Simulation summary

CaO2H2 (Pmn21)
functional: PBE
density: 1.70 g/cm³
energy above competing phases: 61 meV/atom
cohesive energy: 4.36 eV/atom
lab value: CaO2H2 (P-3m1): cohesive energy = 2097.9 kJ/mol (298.15 K, enthalpy of atomisation at 298 K); CaO2H2 (portlandite, P-3m1): density = 2.2415 g/cm³ (299 K, X-ray density)

AuPdRbCl4 (P21/m, no. 11)
functional: r²SCAN
energy of formation: -1.02 eV/atom

MgTi<sub>2</sub>Si<sub>2</sub> (No. 127)
functional: r²SCAN
volume: 15.8 Å³/atom

FeCo2Pt (P4/mmm)
functional: PBE
net moment: 1.64 μB/atom

LiMgBe<sub>2</sub>H<sub>7</sub> (No. 5)
functional: r²SCAN
calculated least direct gap: 5.59 eV

Li47N11Te7 (Cm)
functional: r²SCAN
energy of formation: -0.68 eV/atom

Li<sub>4</sub>PdN<sub>2</sub> (No. 71)
functional: r²SCAN
density: 2.98 g/cm³
cohesive energy: 3.13 eV/atom

RuO(PO4) (C2/c)
functional: PBE
volume: 12.5 Å³/atom

Ti<sub>2</sub>Ta<sub>3</sub>Ir<sub>3</sub> (No. 193)
functional: r²SCAN
density: 15.38 g/cm³
energy above competing phases: 105 meV/atom
cohesive energy: 7.47 eV/atom
states at Fermi level: 0.61 per eV per atom

TlMo3Te3 (P63/m)
functional: r²SCAN
calculated band gap: 0.00 eV

CsPbAs (C2/m)
functional: HSE06
calculated band gap: 0.30 eV

La<sub>2</sub>InSe<sub>4</sub>Cl (No. 55)
functional: r²SCAN+rVV10
volume: 24.9 Å³/atom